Computed values

Crystal & Space group & System & Method & Net spin moment of the cell [μB] & Largest spin moment on one atom [μB] \\
\hline
Li2SrSiO4 & I-42m & neutral Si-on-Li antisite, 32-atom cell & DFT (PBEsol) & 0.999 & 0.232 \\